| formula | symmetry | theory | computed energy gap [eV] | expt. |
|---|---|---|---|---|
| V4Sc2O9 | P-3c1, no. 165 | DFT-HSE06 | 2.5 | - |
| Ni3Pt4Al | I4/mmm | DFT-r2SCAN | 0.0 | - |
| Pd3Cs2Se4 | Fmmm, no. 69 | G0W0 with spin-orbit coupling | 2.0 | - |
| RuMgCe | C2/m, no. 12 | DFT-r2SCAN | 0.0 | - |
| NbTa7Y8Sr16O48 | I4/m, no. 87 | DFT-HSE06 | 5.2 | - |
| AgBa3N | P63/mmc, no. 194 | DFT-r2SCAN | 0.0 | - |
| wurtzite BeO | P63mc, no. 186 | DFT-HSE06 | 9.6 | band gap = 10.6 eV |
| Ga5Ti2Zr | I4/mmm, no. 139 | r2SCAN+rVV10 | 0.0 | - |
| ScGeSe3 | R-3, no. 148 | DD-RSH-CAM with spin-orbit coupling | 2.1 | - |
| tetragonal PtS | - | r2SCANh | 1.5 | band gap = 0.64 eV (tetragonal, B17, polycrystal, thermal gap, p-type) |
| Ti2La2SiO9 | P21/c, no. 14 | DFT-HSE06 | 5.1 | - |
| TaNbO4 | C2/m | G0W0 with spin-orbit coupling | 0.8 | - |
| Cd5OS4 | I-4m2, no. 119 | r2SCAN+rVV10 | 1.2 | - |
| calcite-type VBO3 | R-3c, no. 167 | DFT-HSE06 | 2.8 | - |
| AuNa3Se2 | R-3c, no. 167 | G0W0 with spin-orbit coupling | 3.7 | - |
| Zr3Ge | P42/n, no. 86 | DFT-r2SCAN | 0.0 | band gap = 0 eV (tP32 (Ti3P), a metal, no gap) |